DFT results

At the SCAN level, rhombohedral NiPtF₆ (space group R3̄) shows a largest spin moment on one atom of 1.733 μB.